pyrite-type ZnO2, point defect Nb_Zn, 1 out of 8
functional: r2SCANh
calculated gap between filled and empty levels: 1.533 eV
net spin moment of the cell: 3 μB
largest spin moment on one atom: 0.783 μB

Ni2Pd2Cu (Cmcm, orthorhombic)
functional: MACE-MPA-0 (machine-learned potential)
bulk modulus: 163 GPa

K5AuI4 (110) surface (I4/mmm, tetragonal), 13.9 Å slab
functional: HSEsol
calculated smallest direct gap: 3.731 eV

Pd4AuSn (100) surface (C2/m, monoclinic), 4.2 Å slab
functional: PET-OMAD-S (machine-learned potential)
surface energy: 1.66 J/m2

RuPt4NiSi4 (Pm, monoclinic)
functional: hybrid DFT (HSE06)
density of states within about 0.4 eV of the Fermi level: 0.313 states/eV per atom

ZrTaC2 (C2/m, monoclinic), neutral point defect C_i, 32-atom supercell, referenced to the pure elements
functional: PET-OMat-S (machine-learned potential)
formation energy: 4.32 eV

CdGaSbSe (R3m, rhombohedral)
functional: hybrid DFT (HSE06)
lattice constant a: 4.337 Å
lattice constant c: 21.35 Å
density: 5.485 g/cm³
mean distance to the nearest neighbour: 2.570 Å
shortest distance between two atoms: 2.471 Å

Cr3Mn4 (I4/mmm)
functional: DFT (PBEsol)
calculated band gap: 0.00 eV